{"compound": "glassy InGaZnO4", "system": "O atom (bonded to 1 In, 1 Ga and 1 Zn; 3.03 Å from the defect) at an O vacancy holding one H (charge -1; as H on metal; the missing O was bonded to 2 In, 1 Ga and 1 Zn; nearest metals In at 2.1 Å, Ga at 2.1 Å, Zn at 2.2 Å, In at 2.3 Å and Zn at 3.3 Å)", "method": "HSE06 on r2SCAN geometries", "remark": "such values missed their lab check; a learned potential made the glass; it may ionize in a larger cell; metals trap two of the electrons, and in HSE06 such forms are almost never as stable as charge +1", "electric quadrupole coupling constant C_Q of the O-17 nucleus [MHz]": 4.72}
{"compound": "defective BaTiO3 in the perovskite structure with 1 O vacancy and 1 Ti-site Ba per 8 f.u.", "system": "lowest arrangement found, stress-free, space group Cm, pseudocubic axes a ≤ b ≤ c", "method": "DFT-PBEsol", "remark": "not checked against measurements; an anion lies between two sites, so this means little; the cell is polar, so this may be a frozen ferroelectric's response; includes local shifts around the defects", "ionic polarization calculated from formal charges [μC/cm2]": 34.6}
{"compound": "cubic Mo(833)", "space_group": "Im-3m", "system": "unreconstructed, vicinal to (211)", "experiment": "Mo (bcc, Im-3m): work function = 4.4 eV (polycrystal)", "method": "DFT-PBEsol", "remark": "not checked against measurements", "E_vac − E_F [eV]": 4.05}
{"compound": "gas-phase dissociation Ru(MeCp)(NH2)⁻ → Ru(NH2)⁻ + MeCp", "method": "ωB97M-V//ωB97X-D3(BJ)", "remark": "not checked against measurements; a ground state's spin is unsure; spin-contaminated", "dissociation energy D_0 [eV]": 3.83}